Computed values

We ran DFT (r2SCAN) on MgFeSn4 [I4/mcm] and found that its volume is 22.1 Å³ per atom.